FeZnO₂ (C2/m) | DFT-PBE (remark: not the ground state; doubtful: it includes the strain energy of another functional's geometry) | E_f -1.0 eV/atom
ordered Nb₀.₅Ta₀.₅W (P4/mmm) | DFT-PBEsol | directionally averaged resistivity–mean free path product 6.644 10⁻¹⁶ Ω m² | resistivity–mean free path product in the basal plane 6.687 10⁻¹⁶ Ω m² | ρ0λ along c 6.561 10⁻¹⁶ Ω m² | polycrystalline Poisson's ratio ν (Hill average) 0.353 | longitudinal acoustic velocity (polycrystalline average) 4.798 km/s | polycrystalline transverse sound velocity 2.284 km/s
Mn₃PtNi₂Sb₃ (P3m1), -2% biaxial strain in the (0001) plane | SevenNet-0 (machine-learned potential) | strain energy per atom 5.287 meV atom⁻¹ | half-trace of the in-plane stress tensor (compression negative) -2.251 GPa
ordered HgS₀.₅Se₀.₅ (P3m1) | PET-MAD-S 1.6 (machine-learned potential) | lowest Γ-point phonon frequency excluding acoustic modes (imaginary reported as negative) 21.21 cm^-1
ScLuAl2O6 (P-3m1) | SevenNet-l3i5 (machine-learned potential) (remark: without LO-TO splitting) | highest-frequency Γ mode without LO–TO splitting 745 cm^-1
IrRu2 (I4/mcm) | DFT-PBE | E_f 0.4 eV/atom
RbGaF₄ (I4̄m2) | DFT (LDA) | compression modulus 34 GPa
face-centered cubic palladium | WC | compression modulus 202 GPa; vs experimental value: bulk modulus = 176 GPa (cast)
ScAuO2 (R-3m), at 10 GPa | DFT (r2SCAN) | elastic stiffness coefficient c33 466.4 GPa | elastic stiffness coefficient c44 8.71 GPa | polycrystalline Poisson's ratio ν (Hill average) 0.407
ordered InTe₀.₅Se₀.₅ (Cm), +3.38% shear strain between [001] and [010] | r2SCAN+D3(BJ) | mean nearest-neighbour (NN) spacing 2.697 Å | shortest In–neighbor distance in the first coordination shell 2.651 Å | distance from In to its farthest first-shell neighbor 2.840 Å
Na₂TiMoO₆ (P4/mmm) | PET-MAD-S 1.6 (machine-learned potential) (remark: without LO-TO splitting) | highest-frequency Γ mode without LO–TO splitting 848 cm^-1
ordered SnZr₀.₅Ti₀.₅O₃ (P4/mmm) | SevenNet-l3i5 (machine-learned potential) | lowest Γ-point phonon frequency excluding acoustic modes (imaginary reported as negative) -255.8 cm^-1